Crystal	Space group	Functional	Result
Sr3SbP	P21/c	r2SCAN+rVV10	shortest Sr–P bond length 2.98 angstrom; shortest Sr–Sb bond length 3.32 angstrom
MgMnV(PO4)2F2	P1	r2SCAN+U	shortest P–O bond length 1.49 angstrom; shortest V–O bond length 1.78 angstrom; shortest V–F bond length 1.85 angstrom; shortest Mg–F bond length 1.94 angstrom; shortest Mn–O bond length 2.00 angstrom
C14H18BrNO3	P-1	r2SCAN+rVV10	shortest H–N bond length 1.02 angstrom; shortest C–H bond length 1.08 angstrom; shortest C–O bond length 1.21 angstrom; shortest C–N bond length 1.37 angstrom; C–C nearest-neighbor distance 1.38 angstrom; shortest C–Br bond length 1.91 angstrom
PtZn2	Immm	DFT (r2SCAN)	Zn–Zn nearest-neighbor distance 2.67 angstrom; shortest Pt–Zn bond length 2.68 angstrom
Co4Si	I4/m	DFT (r2SCAN)	shortest Co–Si bond length 2.43 angstrom
TaW5Mo4	P4/mmm	DFT (r2SCAN)	shortest W–Mo bond length 2.73 angstrom; shortest Ta–W bond length 2.79 angstrom
Ba4AuBi2As2	C2/m	r2SCAN+rVV10	shortest Au–As bond length 2.50 angstrom; Bi–Bi nearest-neighbor distance 3.02 angstrom; shortest Ba–Au bond length 3.24 angstrom
CsAuBr2Cl6	P1	r2SCAN+rVV10	shortest Br–Cl bond length 2.24 angstrom; shortest Au–Cl bond length 2.28 angstrom; shortest Cs–Cl bond length 3.51 angstrom